Calculated properties

We ran r²SCAN+rVV10 on monoclinic SnLa4PTe2 [P2/m] and found that its nearest neighbours (La–P) is 3.07 Å, its nearest neighbours (La–Sn) is 3.15 Å and its nearest neighbours (La–Te) is 3.25 Å.
When LaNi2Ga2 [I4/mmm] is calculated with DFT (r2SCAN), the field gradient Vzz (La) is -9.24 ×10²¹ V/m², the field gradient's asymmetry (La) is 0.00, the quadrupole coupling size (La) is 46.0 MHz, the highest NQR line (La) is 9.87 MHz, the field gradient Vzz (Ni) is 0.32 ×10²¹ V/m² and the field gradient's asymmetry (Ni) is 0.00.
When Ba4BiS2 [Cmcm] is calculated with r²SCAN+rVV10, the elastic constant (C44) is 11.4 GPa, the elastic constant (C55) is 20.3 GPa and the elastic constant (C66) is 28.2 GPa.
We ran DFT (r2SCAN) on tetragonal Ni2GdP2 [I4/mmm] and found that its field gradient Vzz (Gd) is -2.91 ×10²¹ V/m², its field gradient's asymmetry (Gd) is 0.01, its quadrupole coupling size (Gd) is 89.3 MHz, its highest NQR line (Gd) is 44.6 MHz, its field gradient Vzz (Ni) is 1.34 ×10²¹ V/m² and its field gradient's asymmetry (Ni) is 0.03.
When orthorhombic PdSc4Ge3 [Pmm2] is calculated with DFT (r2SCAN), the volume is 19 Å³/atom.
When triclinic C14H14O2Se [P-1] is calculated with hybrid DFT (HSE06), the calculated band gap is 3.5 eV.
When hexagonal ZnRb6Te4 [P63mc] is calculated with r²SCAN+rVV10, the energy above hull is 0.0 meV/atom, the cohesive energy is 2.65 eV/atom, the density is 3.87 g/cm³ and the formation energy with spin-orbit coupling is -1.127 eV/atom.
When MnCr2VTe6 [R3] is calculated with r²SCAN+rVV10, the net magnetic moment is 1.2 μB/atom.
When monoclinic Au5PdZr6 [C2/m] is calculated with DFT (r2SCAN), the mean Bader basin volume (Zr) is 15.0 Å³, the mean Bader basin volume (Pd) is 22.1 Å³ and the mean Bader basin volume (Au) is 24.4 Å³.
In the lab, V2O5 (Pmmn) shows a density of 3.35 g/cm³ (298 K). In the lab, V2O5 (orthorhombic, Pmmn) shows a cohesive energy of 3802 kJ/mol (atomization energy at 0 K). We ran DFT (r2SCAN) on ζ-V2O5 and found that its energy above hull is 35 meV/atom, its cohesive energy is 5.81 eV/atom and its density is 3.46 g/cm³.
We ran r²SCAN+rVV10 on monoclinic Hf2SbTe2 [P21/m] and found that its formation energy is -0.8 eV/atom.
We ran DFT (r2SCAN) on tetragonal SnIr4Sr2As3 [P-4m2] and found that its mean Bader basin volume (Sr) is 17.0 Å³, its mean Bader basin volume (Ir) is 22.4 Å³, its mean Bader basin volume (Sn) is 17.4 Å³ and its mean Bader basin volume (As) is 17.7 Å³.
We ran DFT (r2SCAN) on orthorhombic Ni4Hf3Ge4 [Immm] and found that its interband ε2 (0.5 eV) is 43, its interband ε2 (0.75 eV) is 32, its interband ε2 (1 eV) is 28, its interband ε2 (1.25 eV) is 29, its interband ε2 (1.5 eV) is 26 and its interband ε2 (2 eV) is 20.
When orthorhombic Nb3Ag2AsS6 [Amm2] is calculated with DFT (r2SCAN), the mean interband ε2 from 800 to 2500 nm is 6.8.
We ran DFT (r2SCAN) on Na2Re3S6 [C2/c] and found that its hole mass (at 15° from a) is 1.4 m_e, its hole mass (along b) is 3.2 m_e and its hole mass (at 15° from the normal to the ab plane) is 4.0 m_e.
We ran DFT (r2SCAN) on triclinic WCaON2 [P1] and found that its volume is 13 Å³/atom.
We ran DFT (r2SCAN) on hexagonal Ga2FeTa3Zr3 [P-62m] and found that its unscreened plasma energy of free electrons is 4.03 eV, its least unscreened plasma energy over polarisations is 2.16 eV, its lowest plasmon is 18.55 eV, its plasmonic quality −ε1/ε2 at 633 nm is 0.10, its sunlight absorbed by an opaque piece is 43 % and its daylight through a 10 nm film is 26 %.
When orthorhombic Fe10Mo2Y [Immm] is calculated with DFT (r2SCAN), the site moments (Y) is -0.32 μB and the site moments (Mo) is -0.42 μB.
We ran DFT (r2SCAN) on monoclinic Zn6AuAg3 [P21/m] and found that its states at the Fermi level per eV per atom of its element (Ag 4d) is 0.040, its states at the Fermi level per eV per atom of its element (Au 5d) is 0.062 and its states at the Fermi level per eV per atom of its element (Zn 3d) is 0.005.
Experiment gives (NH4)2FeF5·H2O (Pbcn) a Curie-Weiss temperature of -8.5 K (magnetic susceptibility). When (NH4)2FeF5·H2O [Pbcn] is calculated with r²SCAN+U+rVV10, the Neel temperature is 4.1 K, the mean field temperature is 10 K, the Curie Weiss temperature is -11 K, the magnon bandwidth is 1.1 meV, the fastest magnon speed is 0.63 km/s and the slowest magnon speed is 0.24 km/s.
We ran r²SCAN+rVV10 on rhombohedral GdNaSe2 [R-3m] and found that its gap slope with pressure is -51.1 meV/GPa, its calculated gap slope with log volume is 2.15 eV, its calculated least direct gap slope with log volume is 2.15 eV, its log moment slope with log volume is 0.01 and its hydrostatic bulk modulus is 42.0 GPa.
We ran DFT (r2SCAN) on tetragonal Zn9AuPd2 [P4/mmm] and found that its nearest neighbours (Pd–Zn) is 2.67 Å, its nearest neighbours (Zn–Zn) is 2.67 Å and its nearest neighbours (Au–Zn) is 2.74 Å.
When K3Ac2CdO6 [C2/m] is calculated with DFT (r2SCAN), the net magnetic moment is 0.1 μB/atom.
We ran r²SCAN+U on rhombohedral VNb6Rb2Cl18 [R-3] and found that its elastic constant (C15) is -2.8 GPa.
We ran DFT (r2SCAN) on Zr2CuGeSi3 [Cmcm] and found that its plasma frequency is 3.48 eV, its rms Fermi velocity is 5.46 ×10⁵ m/s, its resistivity times mean free path is 23.5 ×10⁻¹⁶ Ω m², its lowest plasma frequency is 2.18 eV, its highest plasma frequency is 4.09 eV and its resistivity times mean free path along best axis is 17.2 ×10⁻¹⁶ Ω m².
When trigonal WMnCoO6 [P-31c] is calculated with r²SCAN+U, the quadrupole coupling size (O) is 3.51 MHz and the highest NQR line (O) is 0.960 MHz.
We ran r²SCAN+rVV10 on triclinic C13H10BrF3N2O2 [P-1] and found that its formation energy is -0.4 eV/atom.
When (NH4)4(HTeOF3)(HTeSO5F3)(SO4) [P1] is calculated with r²SCAN+rVV10, the formation energy is -1.2 eV/atom.
When triclinic C20H14N2O8 [P-1] is calculated with r²SCAN+rVV10, the electron density of states mass is 7.8 m_e, the effective density of conduction states at 300 K is 5.5e+20 per cm³, the distance to the next conduction band is 1.52 eV, the hole mass is 15 m_e, the hole density of states mass is 14 m_e and the effective density of valence states at 300 K is 1.4e+21 per cm³.
In experiments on CdS (P63mc), the band gap is 2.4 eV (bulk) and the band gap is 2.45 eV (298 K). When greenockite (CdS) is calculated with GW (G0W0@r²SCAN), the calculated least direct gap is 2.48 eV, the quasiparticle weight at valence top is 0.77, the quasiparticle weight at conduction bottom is 0.81, the calculated band gap with spin-orbit coupling is 2.47 eV and the calculated least direct gap with spin-orbit coupling is 2.47 eV.
We ran r²SCAN+U shifted to the HSE06 gap on monoclinic MoZr2Ba3O9 [C2/m] and found that its refractive index at long wavelengths is 2.21, its electronic permittivity is 4.87, its refractive index at 589 nm is 2.31, its birefringence at long wavelengths is 0.025, its birefringence at 589 nm is 0.036 and its onset of direct absorption at 1 per μm is 3.07 eV.
When hexagonal Zn3CuNi2Hf3 [P-62m] is calculated with DFT (r2SCAN), the formation energy is -0.4 eV/atom.